Relaxed structures from a DFT study of the reaction O-H* + InMe3 → O-InMe2* + CH4 (first ligand exchange) on α-quartz SiO2(0001) with 9.7 geminal silanols per nm²

They can include metastable forms and reference structures, such as a clean host or a free molecule. Learned potentials proposed many of the starting structures, and made any amorphous part.

A slab (C3H37InO84Si35), relaxed in r2SCAN+rVV10 with the first 56 atoms held:
160
Lattice="12.8783 0 0 -6.4392 11.153 0 0 0 27.5" pbc="T T F"
O 4.898 0.035 6
H 0.004 0.703 6.009
O 0.299 1.628 6
H 8.283 2.296 6.009
O 8.578 3.221 6
H 3.683 3.89 6.009
O 3.978 4.815 6
H -0.916 5.483 6.009
O -0.621 6.408 6
H 7.363 7.076 6.009
O 7.658 8.001 6
H 2.764 8.669 6.009
O 3.058 9.595 6
H -1.836 10.263 6.009
H 6.634 0.006 6.192
H 2.035 1.599 6.192
H 10.314 3.192 6.192
H 5.714 4.786 6.192
H 1.115 6.379 6.192
H -3.484 7.972 6.192
H 4.794 9.565 6.192
O 7.541 0.274 6.441
O 2.942 1.867 6.441
O -1.658 3.46 6.441
O 6.621 5.053 6.441
O 2.022 6.647 6.441
O -2.578 8.24 6.441
O 5.701 9.833 6.441
Si 4.106 0.968 7.098
Si -0.493 2.562 7.098
Si 7.786 4.155 7.098
Si 3.187 5.748 7.098
Si -1.413 7.341 7.098
Si 6.866 8.935 7.098
Si 2.267 10.528 7.098
O 9.677 0.513 7.697
O 5.077 2.107 7.697
O 0.478 3.7 7.697
O 8.757 5.293 7.697
O 4.157 6.887 7.697
O -0.442 8.48 7.697
O -5.042 10.073 7.697
O -0.869 1.538 8.291
O 7.41 3.131 8.291
O 2.81 4.724 8.291
O -1.789 6.317 8.291
O 6.49 7.911 8.291
O 1.891 9.504 8.291
O -2.709 11.097 8.291
Si 10.744 0.739 8.89
Si 6.144 2.333 8.89
Si 1.545 3.926 8.89
Si -3.054 5.519 8.89
Si 5.225 7.113 8.89
Si 0.625 8.706 8.89
Si -3.974 10.299 8.89
O 6.617 0.913 9.488
O 2.015 2.504 9.481
O 10.295 4.099 9.485
O 5.699 5.694 9.483
O 1.097 7.283 9.48
O -3.501 8.881 9.487
O 4.778 10.474 9.486
O 10.067 1.576 10.096
O 5.466 3.17 10.093
O 0.867 4.76 10.096
O 9.147 6.355 10.096
O 4.547 7.949 10.095
O -0.049 9.536 10.097
O -4.66 11.132 10.092
Si 1.739 1.473 10.693
Si 10.029 3.07 10.702
Si 5.432 4.664 10.699
Si 0.826 6.255 10.696
Si -3.769 7.849 10.702
Si 4.51 9.444 10.702
Si -0.093 11.03 10.697
O 4.883 0.069 11.356
O 0.29 1.684 11.372
O 8.58 3.279 11.385
O 3.982 4.878 11.378
O -0.624 6.466 11.374
O 7.658 8.057 11.38
O 3.059 9.659 11.379
O 7.482 0.115 11.824
O 2.884 1.705 11.811
O -1.704 3.313 11.818
O 6.577 4.903 11.815
O 1.97 6.495 11.813
O -2.627 8.084 11.821
O 5.655 9.679 11.819
Si 4.181 1.014 12.462
Si -0.41 2.627 12.486
Si 7.867 4.218 12.492
Si 3.27 5.823 12.481
Si -1.33 7.403 12.488
Si 6.951 8.999 12.49
Si 2.346 10.593 12.492
O 5.264 2.112 12.938
O 9.845 0.542 13.001
O 0.669 3.715 12.989
O 8.931 5.305 13.021
O 4.329 6.928 12.984
O -0.263 8.499 12.997
O -4.857 10.092 12.998
O 3.748 0.203 13.79
O -0.861 1.797 13.796
O 7.394 3.379 13.793
O 2.826 4.992 13.795
O -1.776 6.569 13.798
O 6.499 8.168 13.801
O 1.901 9.755 13.8
Si 6.166 2.435 14.241
Si 10.769 0.893 14.289
Si 1.584 4.075 14.279
Si -3.019 5.666 14.303
Si 5.241 7.274 14.281
Si 0.653 8.849 14.29
Si -3.939 10.452 14.288
O 6.908 1.2 14.963
O 2.358 2.822 14.96
O -2.268 4.418 15.005
O 5.975 6.002 14.97
O 1.397 7.595 14.991
O -3.2 9.204 15
O 5.078 10.79 14.984
H 4.201 3.105 15.134
H 6.494 0.343 15.194
H 1.952 1.957 15.175
H 10.19 3.568 15.244
H 5.504 5.195 15.228
H 0.986 6.736 15.205
H -3.608 8.338 15.199
H 4.662 9.931 15.193
H 0.631 0.019 15.294
O 1.585 0.213 15.29
H 8.912 1.601 15.338
O 9.865 1.788 15.315
O 5.163 3.267 15.258
H -0.293 4.749 15.304
O 0.661 4.944 15.308
O 8.951 6.578 15.313
H 3.375 7.954 15.32
O 4.327 8.161 15.304
H -1.213 9.552 15.331
O -0.259 9.746 15.309
H 8.005 6.361 15.351
H 7.826 3.949 16.451
H 4.043 0.958 17.062
H 3.228 4.672 17.333
C 7.64 3.62 17.479
H 4.588 5.784 17.609
H 5.612 0.408 17.685
H 8.272 2.754 17.677
In 5.512 3.176 17.694
C 4.802 1.124 17.833
C 4.129 4.845 17.927
H 7.949 4.434 18.136
H 4.333 0.918 18.796
H 3.815 4.962 18.965

A slab (C3H37InO84Si35), relaxed in r2SCAN+rVV10 with the first 56 atoms held:
160
Lattice="12.8783 0 0 -6.4392 11.153 0 0 0 27.5" pbc="T T F"
O 4.898 0.035 6
H 0.004 0.703 6.009
O 0.299 1.628 6
H 8.283 2.296 6.009
O 8.578 3.221 6
H 3.683 3.89 6.009
O 3.978 4.815 6
H -0.916 5.483 6.009
O -0.621 6.408 6
H 7.363 7.076 6.009
O 7.658 8.001 6
H 2.764 8.669 6.009
O 3.058 9.595 6
H -1.836 10.263 6.009
H 6.634 0.006 6.192
H 2.035 1.599 6.192
H 10.314 3.192 6.192
H 5.714 4.786 6.192
H 1.115 6.379 6.192
H -3.484 7.972 6.192
H 4.794 9.565 6.192
O 7.541 0.274 6.441
O 2.942 1.867 6.441
O -1.658 3.46 6.441
O 6.621 5.053 6.441
O 2.022 6.647 6.441
O -2.578 8.24 6.441
O 5.701 9.833 6.441
Si 4.106 0.968 7.098
Si -0.493 2.562 7.098
Si 7.786 4.155 7.098
Si 3.187 5.748 7.098
Si -1.413 7.341 7.098
Si 6.866 8.935 7.098
Si 2.267 10.528 7.098
O 9.677 0.513 7.697
O 5.077 2.107 7.697
O 0.478 3.7 7.697
O 8.757 5.293 7.697
O 4.157 6.887 7.697
O -0.442 8.48 7.697
O -5.042 10.073 7.697
O -0.869 1.538 8.291
O 7.41 3.131 8.291
O 2.81 4.724 8.291
O -1.789 6.317 8.291
O 6.49 7.911 8.291
O 1.891 9.504 8.291
O -2.709 11.097 8.291
Si 10.744 0.739 8.89
Si 6.144 2.333 8.89
Si 1.545 3.926 8.89
Si -3.054 5.519 8.89
Si 5.225 7.113 8.89
Si 0.625 8.706 8.89
Si -3.974 10.299 8.89
O 6.611 0.909 9.481
O 2.016 2.505 9.48
O 10.297 4.1 9.483
O 5.704 5.698 9.495
O 1.116 7.282 9.461
O -3.51 8.877 9.488
O 4.78 10.482 9.505
O 10.057 1.584 10.091
O 5.48 3.172 10.1
O 0.852 4.754 10.087
O 9.146 6.351 10.099
O 4.541 7.952 10.089
O -0.048 9.533 10.099
O -4.656 11.131 10.095
Si 1.742 1.474 10.692
Si 10.029 3.077 10.704
Si 5.434 4.665 10.708
Si 0.811 6.255 10.668
Si -3.785 7.846 10.702
Si 4.506 9.44 10.711
Si -0.095 11.03 10.696
O -0.652 6.494 11.299
O 4.883 0.069 11.359
O 0.292 1.678 11.371
O 8.594 3.32 11.408
O 3.968 4.865 11.362
O 7.64 8.041 11.376
O 3.051 9.65 11.383
O 7.486 0.124 11.814
O 2.888 1.71 11.807
O -1.698 3.313 11.813
O 6.564 4.908 11.843
O 1.93 6.471 11.812
O -2.652 8.088 11.831
O 5.642 9.655 11.843
Si -1.331 7.406 12.447
Si 4.179 1.013 12.467
Si -0.408 2.622 12.483
Si 7.866 4.238 12.525
Si 3.237 5.799 12.461
Si 6.929 8.949 12.511
Si 2.341 10.594 12.489
O 4.282 6.923 12.946
O 9.85 0.532 13.001
O 5.264 2.097 12.96
O 0.666 3.711 12.987
O -0.264 8.499 12.96
O -4.88 10.027 13.049
O 8.9 5.337 13.095
O -1.724 6.522 13.736
O 3.721 0.195 13.78
O -0.86 1.793 13.793
O 7.392 3.376 13.807
O 2.82 4.974 13.787
O 6.46 8.078 13.792
O 1.875 9.77 13.799
Si 10.775 0.886 14.288
Si 6.141 2.466 14.271
Si 1.575 4.067 14.283
Si -2.952 5.65 14.316
Si 5.141 7.279 14.267
Si 0.625 8.858 14.269
Si -3.943 10.432 14.308
O 6.857 1.231 15.025
O 2.323 2.815 14.985
O -2.231 4.366 14.979
H 5.333 5.053 15.027
O 1.371 7.609 14.981
O -3.152 9.215 15.021
O 5.077 10.795 15.003
O 5.66 5.983 15.099
H 6.457 0.352 15.188
H 1.915 1.948 15.186
H 4.226 3.143 15.241
O 5.173 3.381 15.229
H 10.226 3.503 15.177
H 0.969 6.74 15.179
O 4.243 8.249 15.225
H 4.656 9.929 15.187
O 1.587 0.192 15.315
H 8.908 1.603 15.321
O 9.861 1.791 15.302
H -0.295 4.746 15.302
O 0.655 4.961 15.295
H 3.291 8.038 15.259
H -3.523 8.342 15.263
H -1.267 9.547 15.265
O -0.31 9.745 15.272
O -3.683 6.612 15.414
H -5.8 11.125 15.358
H 8.639 6.2 16.093
H 7.846 4.202 16.303
H 7.184 8.476 16.306
C 7.791 4.612 17.315
C 6.857 8.25 17.324
In 6.226 6.165 17.449
H 8.797 4.901 17.63
H 3.498 6.101 17.587
H 6.04 8.927 17.576
H 4.125 4.473 17.917
H 7.479 3.792 17.965
H 7.696 8.451 17.992
C 4.268 5.535 18.117
H 4.13 5.705 19.186

A slab (C3H37InO84Si35), relaxed in r2SCAN+rVV10 with the first 56 atoms held:
160
Lattice="12.8783 0 0 -6.4392 11.153 0 0 0 27.5" pbc="T T F"
O 4.898 0.035 6
H 0.004 0.703 6.009
O 0.299 1.628 6
H 8.283 2.296 6.009
O 8.578 3.221 6
H 3.683 3.89 6.009
O 3.978 4.815 6
H -0.916 5.483 6.009
O -0.621 6.408 6
H 7.363 7.076 6.009
O 7.658 8.001 6
H 2.764 8.669 6.009
O 3.058 9.595 6
H -1.836 10.263 6.009
H 6.634 0.006 6.192
H 2.035 1.599 6.192
H 10.314 3.192 6.192
H 5.714 4.786 6.192
H 1.115 6.379 6.192
H -3.484 7.972 6.192
H 4.794 9.565 6.192
O 7.541 0.274 6.441
O 2.942 1.867 6.441
O -1.658 3.46 6.441
O 6.621 5.053 6.441
O 2.022 6.647 6.441
O -2.578 8.24 6.441
O 5.701 9.833 6.441
Si 4.106 0.968 7.098
Si -0.493 2.562 7.098
Si 7.786 4.155 7.098
Si 3.187 5.748 7.098
Si -1.413 7.341 7.098
Si 6.866 8.935 7.098
Si 2.267 10.528 7.098
O 9.677 0.513 7.697
O 5.077 2.107 7.697
O 0.478 3.7 7.697
O 8.757 5.293 7.697
O 4.157 6.887 7.697
O -0.442 8.48 7.697
O -5.042 10.073 7.697
O -0.869 1.538 8.291
O 7.41 3.131 8.291
O 2.81 4.724 8.291
O -1.789 6.317 8.291
O 6.49 7.911 8.291
O 1.891 9.504 8.291
O -2.709 11.097 8.291
Si 10.744 0.739 8.89
Si 6.144 2.333 8.89
Si 1.545 3.926 8.89
Si -3.054 5.519 8.89
Si 5.225 7.113 8.89
Si 0.625 8.706 8.89
Si -3.974 10.299 8.89
O 6.622 0.912 9.478
O 2.015 2.504 9.48
O 10.302 4.102 9.487
O 5.7 5.693 9.482
O 1.102 7.287 9.486
O -3.502 8.878 9.481
O 4.766 10.472 9.493
O 10.066 1.578 10.094
O 5.47 3.168 10.096
O 0.867 4.761 10.095
O 9.141 6.352 10.093
O 4.546 7.948 10.096
O -0.054 9.542 10.094
O -4.655 11.132 10.094
Si 1.742 1.474 10.695
Si 10.03 3.07 10.701
Si 5.432 4.663 10.698
Si 0.833 6.255 10.699
Si -3.777 7.847 10.694
Si 4.504 9.44 10.709
Si -0.087 11.038 10.695
O 4.9 0.104 11.367
O 0.289 1.681 11.368
O 8.578 3.283 11.375
O 3.979 4.872 11.37
O -0.621 6.468 11.37
O 7.651 8.058 11.371
O 3.057 9.64 11.402
O 7.497 0.121 11.811
O 2.882 1.712 11.814
O -1.708 3.303 11.824
O 6.577 4.905 11.815
O 1.974 6.486 11.82
O -2.635 8.082 11.813
O 5.653 9.68 11.822
Si 4.19 1.046 12.473
Si -0.411 2.617 12.487
Si 7.872 4.224 12.486
Si 3.272 5.805 12.487
Si -1.336 7.406 12.476
Si 6.951 8.999 12.486
Si 2.341 10.59 12.5
O 9.85 0.526 13.013
O 5.242 2.16 12.97
O 0.662 3.708 12.992
O 8.942 5.314 13
O 4.343 6.899 12.993
O -0.278 8.52 12.975
O -4.853 10.093 12.986
O 3.758 0.208 13.787
O -0.853 1.78 13.796
O 7.417 3.387 13.792
O 2.832 4.958 13.791
O -1.767 6.573 13.792
O 6.505 8.165 13.798
O 1.864 9.773 13.815
Si 10.778 0.88 14.297
Si 6.164 2.484 14.265
Si 1.585 4.052 14.282
Si -3.012 5.666 14.288
Si 5.258 7.256 14.284
Si 0.665 8.79 14.263
Si -3.917 10.433 14.268
O 6.92 1.2 14.907
O 1.467 7.526 14.864
O -3.138 9.17 14.916
O 2.333 2.795 14.975
O -2.265 4.414 14.987
O 6.005 6.003 14.986
O 5.077 10.78 15.003
H 1.921 1.937 15.194
H 10.204 3.55 15.194
H 5.585 5.151 15.209
H 1.052 6.692 15.166
H -3.557 8.326 15.181
H 4.664 9.915 15.199
O 1.61 0.14 15.317
H 6.469 0.447 15.311
H 8.92 1.592 15.329
O 9.871 1.791 15.31
H 4.295 3.152 15.299
O 5.252 3.336 15.317
H -0.285 4.755 15.302
O 0.671 4.939 15.308
H 8.003 6.374 15.315
O 8.957 6.566 15.307
H 3.382 7.939 15.285
O 4.333 8.147 15.296
H -1.262 9.403 15.251
H -5.783 11.099 15.318
O -0.297 9.521 15.389
H 8.24 0.3 17.446
H 2.246 7.859 17.649
H 6.645 1.044 17.691
H 0.823 6.797 17.662
H -2.519 8.252 17.672
H -2.737 10.011 17.72
In -0.031 9.425 17.918
C 7.315 0.25 18.025
C 1.269 7.689 18.103
C -2.179 9.175 18.145
H 7.576 0.456 19.065
H 1.428 7.487 19.165
H -2.427 9.113 19.206

A slab (C3H37InO84Si35), relaxed in r2SCAN+rVV10 with the first 56 atoms held:
160
Lattice="12.8783 0 0 -6.4392 11.153 0 0 0 27.5" pbc="T T F"
O 4.898 0.035 6
H 0.004 0.703 6.009
O 0.299 1.628 6
H 8.283 2.296 6.009
O 8.578 3.222 6
H 3.683 3.89 6.009
O 3.978 4.815 6
H -0.916 5.483 6.009
O -0.621 6.408 6
H 7.363 7.076 6.009
O 7.658 8.001 6
H 2.764 8.669 6.009
O 3.058 9.595 6
H -1.836 10.263 6.009
H 6.634 0.006 6.192
H 2.035 1.599 6.192
H 10.314 3.192 6.192
H 5.714 4.786 6.192
H 1.115 6.379 6.192
H -3.484 7.972 6.192
H 4.794 9.565 6.192
O 7.541 0.274 6.441
O 2.942 1.867 6.441
O -1.658 3.46 6.441
O 6.621 5.054 6.441
O 2.022 6.647 6.441
O -2.578 8.24 6.441
O 5.701 9.833 6.441
Si 4.106 0.968 7.098
Si -0.493 2.562 7.098
Si 7.786 4.155 7.098
Si 3.186 5.748 7.098
Si -1.413 7.342 7.098
Si 6.866 8.935 7.098
Si 2.267 10.528 7.098
O 9.677 0.514 7.697
O 5.077 2.107 7.697
O 0.478 3.7 7.697
O 8.757 5.293 7.697
O 4.157 6.887 7.697
O -0.442 8.48 7.697
O -5.042 10.073 7.697
O -0.869 1.538 8.291
O 7.41 3.131 8.291
O 2.81 4.724 8.291
O -1.789 6.317 8.291
O 6.49 7.911 8.291
O 1.891 9.504 8.291
O -2.709 11.097 8.291
Si 10.744 0.739 8.89
Si 6.144 2.333 8.89
Si 1.545 3.926 8.89
Si -3.054 5.519 8.89
Si 5.224 7.113 8.89
Si 0.625 8.706 8.89
Si -3.974 10.299 8.89
O 6.611 0.909 9.482
O 2.016 2.505 9.481
O 10.297 4.1 9.483
O 5.703 5.699 9.495
O 1.114 7.282 9.462
O -3.509 8.877 9.489
O 4.78 10.481 9.504
O 10.058 1.584 10.092
O 5.48 3.173 10.1
O 0.852 4.754 10.087
O 9.147 6.351 10.099
O 4.54 7.952 10.09
O -0.049 9.533 10.099
O -4.656 11.131 10.095
Si 1.742 1.473 10.693
Si 10.03 3.077 10.704
Si 5.435 4.666 10.708
Si 0.81 6.254 10.669
Si -3.784 7.846 10.702
Si 4.505 9.44 10.711
Si -0.096 11.031 10.696
O -0.653 6.492 11.302
O 4.882 0.068 11.358
O 0.292 1.679 11.372
O 8.595 3.319 11.407
O 3.97 4.866 11.365
O 7.64 8.043 11.376
O 3.05 9.651 11.381
O 7.484 0.124 11.815
O 2.887 1.709 11.808
O -1.698 3.313 11.814
O 6.566 4.909 11.842
O 1.93 6.47 11.811
O -2.652 8.088 11.832
O 5.64 9.656 11.843
Si -1.331 7.405 12.45
Si 4.179 1.012 12.467
Si -0.408 2.622 12.484
Si 7.868 4.238 12.524
Si 3.236 5.799 12.462
Si 6.928 8.951 12.51
Si 2.34 10.593 12.488
O 4.279 6.925 12.948
O 9.85 0.531 12.999
O 5.265 2.094 12.96
O 0.667 3.71 12.99
O -0.264 8.498 12.961
O 8.904 5.335 13.096
O -4.883 10.029 13.051
O -1.725 6.523 13.74
O 3.722 0.191 13.779
O -0.862 1.793 13.793
O 7.392 3.376 13.806
O 2.819 4.974 13.788
O 6.459 8.078 13.791
O 1.876 9.769 13.798
Si 10.771 0.887 14.288
Si 6.142 2.464 14.271
Si 1.576 4.066 14.285
Si -2.951 5.648 14.319
Si 5.141 7.279 14.267
Si 0.626 8.856 14.269
Si -3.944 10.432 14.309
O 6.862 1.23 15.022
O 2.327 2.814 14.985
O -2.227 4.364 14.98
H 5.332 5.053 15.027
O 1.373 7.608 14.981
O -3.155 9.213 15.022
O 5.072 10.797 15.004
O 5.66 5.982 15.099
H 6.461 0.353 15.189
H 1.92 1.946 15.186
H 4.225 3.14 15.235
O 5.173 3.378 15.228
H 10.229 3.503 15.18
H 0.97 6.74 15.181
O 4.246 8.249 15.23
H 4.652 9.931 15.189
O 1.589 0.196 15.315
H 8.903 1.607 15.317
O 9.856 1.794 15.298
H -0.293 4.743 15.306
O 0.657 4.956 15.3
H 3.295 8.038 15.268
H -3.532 8.345 15.271
H -1.264 9.546 15.267
O -0.308 9.744 15.272
O -3.685 6.607 15.417
H -5.799 11.133 15.356
H 8.619 6.196 16.082
H 7.845 4.177 16.288
H 7.107 8.493 16.264
C 7.776 4.574 17.305
C 6.935 8.231 17.31
In 6.248 6.163 17.443
H 8.78 4.84 17.646
H 6.19 8.918 17.711
H 4.025 4.601 17.766
H 3.533 6.307 17.763
H 7.873 8.379 17.848
H 7.429 3.753 17.935
C 4.277 5.598 18.13
H 4.22 5.584 19.219

A slab (C2H33InO84Si35), relaxed in r2SCAN+rVV10 with the first 56 atoms held:
155
Lattice="12.8783 0 0 -6.4392 11.153 0 0 0 27.5" pbc="T T F"
O 4.898 0.035 6
H 0.004 0.703 6.009
O 0.299 1.628 6
H 8.283 2.296 6.009
O 8.578 3.221 6
H 3.683 3.89 6.009
O 3.978 4.815 6
H -0.916 5.483 6.009
O -0.621 6.408 6
H 7.363 7.076 6.009
O 7.658 8.001 6
H 2.764 8.669 6.009
O 3.058 9.595 6
H -1.836 10.263 6.009
H 6.634 0.006 6.192
H 2.035 1.599 6.192
H 10.314 3.192 6.192
H 5.714 4.786 6.192
H 1.115 6.379 6.192
H -3.484 7.972 6.192
H 4.794 9.565 6.192
O 7.541 0.274 6.441
O 2.942 1.867 6.441
O -1.658 3.46 6.441
O 6.621 5.053 6.441
O 2.022 6.647 6.441
O -2.578 8.24 6.441
O 5.701 9.833 6.441
Si 4.106 0.968 7.098
Si -0.493 2.562 7.098
Si 7.786 4.155 7.098
Si 3.187 5.748 7.098
Si -1.413 7.341 7.098
Si 6.866 8.935 7.098
Si 2.267 10.528 7.098
O 9.677 0.513 7.697
O 5.077 2.107 7.697
O 0.478 3.7 7.697
O 8.757 5.293 7.697
O 4.157 6.887 7.697
O -0.442 8.48 7.697
O -5.042 10.073 7.697
O -0.869 1.538 8.291
O 7.41 3.131 8.291
O 2.81 4.724 8.291
O -1.789 6.317 8.291
O 6.49 7.911 8.291
O 1.891 9.504 8.291
O -2.709 11.097 8.291
Si 10.744 0.739 8.89
Si 6.144 2.333 8.89
Si 1.545 3.926 8.89
Si -3.054 5.519 8.89
Si 5.225 7.113 8.89
Si 0.625 8.706 8.89
Si -3.974 10.299 8.89
O 6.603 0.91 9.49
O 2.02 2.513 9.5
O 10.293 4.095 9.477
O 5.693 5.692 9.485
O 1.097 7.285 9.481
O -3.501 8.883 9.494
O 4.8 10.471 9.463
O 10.069 1.568 10.097
O 5.463 3.166 10.094
O 0.859 4.768 10.091
O 9.161 6.357 10.102
O 4.539 7.944 10.089
O -0.054 9.538 10.097
O -4.654 11.138 10.093
Si 1.75 1.474 10.709
Si 10.025 3.066 10.693
Si 5.421 4.659 10.697
Si 0.827 6.262 10.701
Si -3.759 7.85 10.71
Si 4.501 9.445 10.672
Si -0.101 11.031 10.706
O 3.041 9.681 11.308
O 4.886 0.07 11.392
O 0.298 1.682 11.389
O 8.568 3.267 11.361
O 3.97 4.86 11.378
O -0.61 6.493 11.4
O 7.657 8.042 11.377
O 7.479 0.126 11.824
O 2.89 1.695 11.835
O -1.71 3.313 11.81
O 6.564 4.894 11.814
O 1.98 6.497 11.81
O -2.623 8.1 11.835
O 5.631 9.664 11.807
Si 4.179 1 12.509
Si -0.415 2.634 12.486
Si 7.861 4.205 12.471
Si 3.268 5.811 12.482
Si -1.313 7.438 12.514
Si 6.924 8.98 12.469
Si 2.357 10.595 12.452
O 9.867 0.547 12.943
O 5.25 2.08 13.035
O 0.653 3.731 12.991
O 8.935 5.303 12.964
O 4.347 6.899 12.981
O -4.891 10.086 12.968
O -0.261 8.523 13.055
O 1.967 9.729 13.746
O 3.696 0.162 13.813
O -0.88 1.821 13.805
O 7.417 3.38 13.785
O 2.813 4.995 13.802
O -1.8 6.587 13.806
O 6.486 8.173 13.8
Si 10.74 0.907 14.26
Si 6.19 2.458 14.304
Si 1.562 4.092 14.286
Si -3.059 5.686 14.264
Si 5.237 7.264 14.285
Si 0.676 8.929 14.338
Si -4.039 10.479 14.277
O 6.937 1.233 15.033
O 2.301 2.842 15.001
O -2.361 4.449 15.035
O 5.993 6.022 15
O 1.409 7.648 15.035
O 5.044 10.81 14.978
H -3.78 8.278 15.102
O -3.421 9.204 15.101
H 0.516 0.053 15.239
O 1.472 0.251 15.248
H 6.607 0.293 15.157
H 8.843 1.585 15.25
H 1.87 1.985 15.189
H 10.117 3.568 15.176
H 5.602 5.141 15.177
H 7.908 6.392 15.212
O 8.858 6.622 15.215
H 0.99 6.785 15.201
H 4.634 9.942 15.16
O 9.798 1.793 15.258
H 4.321 3.204 15.295
O 5.275 3.39 15.299
H -0.316 4.787 15.293
O 0.636 4.985 15.295
H 3.348 7.971 15.266
O 4.307 8.154 15.289
O -0.14 9.879 15.328
H -1.202 6.863 16.402
H 4.217 0.968 16.459
In -1.7 9.491 16.708
C 4.193 0.31 17.327
C -1.477 7.444 17.281
H -2.402 7.045 17.692
H 3.194 0.33 17.759
H -0.682 7.349 18.02
H 4.909 0.682 18.059

A slab (C2H33InO84Si35), relaxed in r2SCAN+rVV10 with the first 56 atoms held:
155
Lattice="12.8783 0 0 -6.4392 11.153 0 0 0 27.5" pbc="T T F"
O 4.898 0.035 6
H 0.004 0.703 6.009
O 0.299 1.628 6
H 8.283 2.296 6.009
O 8.578 3.221 6
H 3.683 3.89 6.009
O 3.978 4.815 6
H -0.916 5.483 6.009
O -0.621 6.408 6
H 7.363 7.076 6.009
O 7.658 8.001 6
H 2.764 8.669 6.009
O 3.058 9.595 6
H -1.836 10.263 6.009
H 6.634 0.006 6.192
H 2.035 1.599 6.192
H 10.314 3.192 6.192
H 5.714 4.786 6.192
H 1.115 6.379 6.192
H -3.484 7.972 6.192
H 4.794 9.565 6.192
O 7.541 0.274 6.441
O 2.942 1.867 6.441
O -1.658 3.46 6.441
O 6.621 5.053 6.441
O 2.022 6.647 6.441
O -2.578 8.24 6.441
O 5.701 9.833 6.441
Si 4.106 0.968 7.098
Si -0.493 2.562 7.098
Si 7.786 4.155 7.098
Si 3.187 5.748 7.098
Si -1.413 7.341 7.098
Si 6.866 8.935 7.098
Si 2.267 10.528 7.098
O 9.677 0.513 7.697
O 5.077 2.107 7.697
O 0.478 3.7 7.697
O 8.757 5.293 7.697
O 4.157 6.887 7.697
O -0.442 8.48 7.697
O -5.042 10.073 7.697
O -0.869 1.538 8.291
O 7.41 3.131 8.291
O 2.81 4.724 8.291
O -1.789 6.317 8.291
O 6.49 7.911 8.291
O 1.891 9.504 8.291
O -2.709 11.097 8.291
Si 10.744 0.739 8.89
Si 6.144 2.333 8.89
Si 1.545 3.926 8.89
Si -3.054 5.519 8.89
Si 5.225 7.113 8.89
Si 0.625 8.706 8.89
Si -3.974 10.299 8.89
O 6.601 0.91 9.491
O 2.021 2.514 9.501
O 10.292 4.095 9.478
O 5.692 5.691 9.484
O 1.096 7.285 9.481
O -3.502 8.883 9.494
O 4.801 10.472 9.463
O 10.069 1.568 10.098
O 5.462 3.166 10.094
O 0.859 4.767 10.092
O 9.161 6.357 10.101
O 4.542 7.945 10.09
O -0.054 9.538 10.097
O -4.654 11.138 10.093
Si 1.751 1.475 10.71
Si 10.025 3.065 10.694
Si 5.42 4.659 10.696
Si 0.827 6.261 10.701
Si -3.759 7.85 10.71
Si 4.506 9.446 10.674
Si -0.1 11.03 10.707
O 3.047 9.681 11.312
O 4.888 0.068 11.396
O 0.3 1.686 11.391
O 8.567 3.265 11.36
O 3.971 4.86 11.378
O -0.61 6.491 11.402
O 7.658 8.039 11.38
O 7.482 0.126 11.821
O 2.891 1.693 11.837
O -1.711 3.312 11.811
O 6.565 4.896 11.811
O 1.98 6.497 11.809
O -2.621 8.1 11.834
O 5.638 9.668 11.807
Si 4.182 1 12.511
Si -0.415 2.636 12.487
Si 7.862 4.207 12.468
Si 3.269 5.812 12.482
Si -1.311 7.44 12.513
Si 6.929 8.98 12.472
Si 2.359 10.598 12.452
O 9.868 0.551 12.943
O 5.253 2.083 13.03
O 0.651 3.736 12.994
O 8.94 5.303 12.954
O 4.347 6.901 12.98
O -0.257 8.526 13.049
O -4.88 10.079 12.974
O 1.968 9.734 13.748
O 3.702 0.167 13.82
O -0.878 1.822 13.805
O 7.417 3.387 13.785
O 2.814 4.997 13.802
O -1.799 6.594 13.808
O 6.484 8.176 13.802
Si 10.741 0.911 14.261
Si 6.19 2.461 14.301
Si 1.56 4.098 14.288
Si -3.059 5.69 14.256
Si 5.235 7.266 14.285
Si 0.676 8.932 14.334
Si -4.031 10.479 14.283
O 6.94 1.236 15.027
O 2.297 2.848 15.006
O -2.366 4.456 15.036
O 5.992 6.024 14.999
O 1.407 7.649 15.031
O 5.041 10.813 14.98
H -3.773 8.283 15.108
O -3.411 9.208 15.114
H 0.516 0.052 15.234
O 1.472 0.252 15.247
H 6.607 0.297 15.151
H 8.844 1.592 15.249
H 1.868 1.989 15.189
H 10.115 3.572 15.173
H 5.599 5.145 15.179
H 7.905 6.395 15.207
O 8.854 6.627 15.204
H 0.987 6.783 15.184
H 4.629 9.945 15.161
O 9.799 1.8 15.257
H 4.316 3.199 15.289
O 5.271 3.385 15.298
H -0.315 4.814 15.298
O 0.64 5 15.295
H 3.344 7.97 15.262
O 4.303 8.155 15.289
O -0.144 9.88 15.321
H 4.518 1.035 16.642
In -1.683 9.493 16.722
H -1.971 6.782 16.791
H -0.332 7.235 17.306
C 4.173 0.296 17.365
C -1.391 7.48 17.39
H 3.09 0.363 17.457
H 4.623 0.525 18.331
H -1.696 7.373 18.43
